Computed values

m-HfO2(-111)-supported Ru_6 cluster (bare support), most stable cluster geometry obtained, surface reaction not included | rev-vdW-DF2 (remark: the same calculation in r2SCAN+rVV10 missed its lab check) | per-atom energy with the bulk metal as zero 2.28 eV | per-atom atomization energy of the supported cluster, to free atoms and the bare surface 4.88 eV | energy cost of dividing into two surface-bound clusters with 4 and 2 atoms 4.08 eV | energy cost of dividing into two surface-bound clusters with 3 and 3 atoms 4.47 eV
4-atom rhenium nucleus on the surface of monolayer WSe2, most stable cluster geometry obtained, surface reaction not included | PBEsol (remark: the same calculation in r2SCAN+rVV10 missed its lab check) | per-atom energy with the bulk metal as zero 4.10 eV | per-atom atomization energy of the supported cluster, to free atoms and the bare surface 4.68 eV
W5 adsorbed on CH3-terminated α-cristobalite SiO2(101) (4.9 Si-CH3/nm²), most stable cluster geometry obtained, surface reaction not included | rev-vdW-DF2 (remark: the same calculation in r2SCAN+rVV10 missed its lab check) | per-atom energy with the bulk metal as zero 3.90 eV | per-atom atomization energy of the supported cluster, to free atoms and the bare surface 4.83 eV
Cu2 cluster on Ru(0001), most stable cluster geometry obtained, surface reaction not included | r2SCAN+rVV10 (remark: this method missed its lab check) | per-atom energy with the bulk metal as zero 0.39 eV | per-atom atomization energy of the supported cluster, to free atoms and the bare surface 3.75 eV
a 2-atom Mo cluster on TiN(111), with a full layer of O in the places of the next N, and H on one O in three, lowest form found, unreacted with the surface | RPBE (remark: the same calculation in r2SCAN+rVV10 missed its lab check; an idealized termination) | per-atom energy with the bulk metal as zero 3.45 eV | per-atom atomization energy of the supported cluster, to free atoms and the bare surface 2.20 eV
supported W_2 cluster on (2×1) Si(100) with a non-alternating NH2/H termination (one of each per dimer, NH2 on one side of the row only), lowest-energy configuration found, surface reaction allowed | rev-vdW-DF2 (remark: the same calculation in r2SCAN+rVV10 missed its lab check; may include a change of the surface itself; an atom lies within the surface; it reacts with the surface, and a lower structure may well be missing) | per-atom energy with the bulk metal as zero 2.87 eV | per-atom atomization energy of the supported cluster, to free atoms and the bare surface 5.86 eV
Ir6 cluster on Pt(111), most stable cluster geometry obtained, surface reaction not included | r2SCAN+rVV10 (remark: this method missed its lab check; the program warned about an electronic state) | per-atom energy with the bulk metal as zero 1.40 eV | per-atom atomization energy of the supported cluster, to free atoms and the bare surface 6.17 eV | energy cost of dividing into two surface-bound clusters with 4 and 2 atoms 2.26 eV | energy cost of dividing into two surface-bound clusters with 3 and 3 atoms 2.46 eV
a 6-atom Ta cluster on a free monolayer of MoS2, with one top S in 16 missing, lowest form found, unreacted with the surface | rev-vdW-DF2 (remark: the same calculation in r2SCAN+rVV10 missed its lab check; rests on an intact structure that is metastable against reacting with the surface) | per-atom energy with the bulk metal as zero 2.02 eV | per-atom atomization energy of the supported cluster, to free atoms and the bare surface 6.23 eV
a 6-atom Ir cluster on bare RuO2(110), lowest form found, unreacted with the surface | r2SCAN+rVV10 (remark: this method missed its lab check; the slab's magnetism may be an artefact) | per-atom energy with the bulk metal as zero 1.76 eV | per-atom atomization energy of the supported cluster, to free atoms and the bare surface 5.82 eV | energy cost of dividing into two surface-bound clusters with 3 and 3 atoms 4.13 eV
a 6-atom Pd cluster on Ta(110), lowest form found, unreacted with the surface | RPBE (remark: the same calculation in r2SCAN+rVV10 missed its lab check; this method wrongly makes the bulk metal magnetic) | per-atom energy with the bulk metal as zero -1.19 eV
a 6-atom Cu cluster on Ge(100)-(2×1), with one H on each dimer atom, lowest form found, unreacted with the surface | r2SCAN+rVV10 (remark: this method missed its lab check; a larger cell may hold a lower, longer shape; rests on an intact structure that is metastable against reacting with the surface) | per-atom energy with the bulk metal as zero 1.30 eV | per-atom atomization energy of the supported cluster, to free atoms and the bare surface 2.83 eV | energy cost of dividing into two surface-bound clusters with 4 and 2 atoms 1.37 eV | energy cost of dividing into two surface-bound clusters with 3 and 3 atoms 1.57 eV
Cu_5 cluster on H-terminated Si0.5Ge0.5(100)-(2×1) (one H per dimer atom), most stable cluster geometry obtained, surface reaction not included | PBEsol (remark: the same calculation in r2SCAN+rVV10 missed its lab check; rests on an intact structure that is metastable against reacting with the surface) | per-atom energy with the bulk metal as zero 1.14 eV | per-atom atomization energy of the supported cluster, to free atoms and the bare surface 2.94 eV | energy cost of dividing into two surface-bound clusters with 3 and 2 atoms 0.93 eV